[DFT-LDA] InGa2AsSb2 [Cm], (010) surface, 6.5 Å film (remark: doubtful: it includes the strain energy of another functional's geometry): specific surface energy = 0.65 J/m²
[r2SCAN meta-GGA] Nb2Pd [Fmmm], (100) surface, 7.2 Å film: specific surface energy = 2.43 J/m²
[MACE-MPA-0 (machine-learned potential)] Sc3Co2Si4(010) surface [C2/m], 7.8 Å film: specific surface energy = 1.84 J/m²
[DFT (PBEsol)] Ta5Ru [Cmmm], (010) surface, 20.5 Å film: specific surface energy = 2.91 J/m²
[HSE06 hybrid DFT] L12 MnPt3 [Pm-3m], (311) surface, 5.8 Å film (remark: doubtful: it includes the strain energy of another functional's geometry): specific surface energy = 2.06 J/m²
[SCAN+rVV10] HfTaSi [P4/nmm], (100) surface, 9.5 Å film: specific surface energy = 2.82 J/m²
[SG4] BaAuSn [P-6m2], (11-20) surface, 12.2 Å film (remark: doubtful: it includes the strain energy of another functional's geometry): specific surface energy = 0.76 J/m²
[DFT (PBEsol)] Pd5Au2Te(100) surface [I4/mmm], 10.2 Å film: specific surface energy = 1.35 J/m²
[HSE06 hybrid DFT] BaMgCuAs2 [I-4m2], (100) surface, 8.4 Å film (remark: doubtful: it includes the strain energy of another functional's geometry): specific surface energy = 0.67 J/m²
[DFT-LDA] In3Te [Pnma], (110) surface, 8.8 Å film (remark: doubtful: it includes the strain energy of another functional's geometry): specific surface energy = 0.40 J/m²
[r2SCAN meta-GGA] Cd3S2Se(010) surface [Fdd2], 18.8 Å film: specific surface energy = 0.41 J/m²
[rMS-RPBEl] BaRhIn2 [Cmcm], (001) surface, 8.0 Å film (remark: doubtful: it includes the strain energy of another functional's geometry): specific surface energy = 0.73 J/m²
[PET-OMat-S (machine-learned potential)] Zr8Si(001) surface [I4/mmm], 6.3 Å film: specific surface energy = 1.41 J/m²
[DFT (PBEsol)] LaCuIn(10-10) surface [P-62m], 6.4 Å film: specific surface energy = 1.20 J/m²
[r2SCAN meta-GGA] GaAlPSb [Cm], (010) surface, 10.2 Å film: specific surface energy = 0.57 J/m²
[DFT (PBEsol)] MgSc3In2(10-10) surface [P-3m1], 4.3 Å film: specific surface energy = 1.32 J/m²
[MACE-MPA-0 (machine-learned potential)] Sc2Co3Si [P63/mmc], (10-10) surface, 12.9 Å film: specific surface energy = 2.05 J/m²
[PET-OMAD-S (machine-learned potential)] BaSrCuGe(11-20) surface [R3m], 10.8 Å film: specific surface energy = 0.56 J/m²
[r2SCAN meta-GGA] NiAg2Cu4(11-20) surface [R3m], 5.3 Å film: specific surface energy = 1.38 J/m²
[PET-MAD-S 1.6 (machine-learned potential)] TiRu3P2(010) surface [Pmc21], 13.6 Å film: specific surface energy = 2.42 J/m²
[r2SCAN meta-GGA] orthorhombic LaYO3(001) surface [Pnma], 5.8 Å film: specific surface energy = 1.25 J/m²
[r2SCAN meta-GGA] Ca8Y [I4/mmm], (001) surface, 8.2 Å film: specific surface energy = 0.53 J/m²
[r2SCAN+SOC] Zr2S3(11-20) surface [R-3], 9.2 Å film (remark: doubtful: it includes the strain energy of another functional's geometry): specific surface energy = 0.83 J/m²
[HSEsol+SOC] CsPtF6(11-20) surface [R-3m], 8.0 Å film (remark: doubtful: it includes the strain energy of another functional's geometry): specific surface energy = 0.07 J/m²
[HSE06 hybrid DFT] Mg2Cd3S5(100) surface [I-4m2], 8.2 Å film: specific surface energy = 0.48 J/m²
[GAM] Ti2TaNbC4(110) surface [P4mm], 11.0 Å film (remark: doubtful: it includes the strain energy of another functional's geometry): specific surface energy = 1.20 J/m²
[DFT (PBEsol)] Co3Ni(111) surface [Pm-3m], 6.0 Å film: specific surface energy = 2.51 J/m²
[PET-OMAD-S (machine-learned potential)] ZrNiGe [Pnma], (001) surface, 7.3 Å film: specific surface energy = 2.36 J/m²
[DFT (PBEsol)] Ti2InN [P63/mmc], (10-10) surface, 10.6 Å film: specific surface energy = 2.40 J/m²
[r2SCAN meta-GGA] Co4PtAl5(110) surface [P4/mmm], 4.0 Å film (remark: doubtful): specific surface energy = 1.99 J/m²
[r2SCAN+SOC] BeZn2SeTe2 [P3m1], (11-20) surface, 6.1 Å film (remark: doubtful: it includes the strain energy of another functional's geometry): specific surface energy = 0.36 J/m²
[r2SCAN+rVV10] Au2Sn3(0001) surface [P63/mmc], 13.1 Å film (remark: doubtful: it includes the strain energy of another functional's geometry): specific surface energy = 0.74 J/m²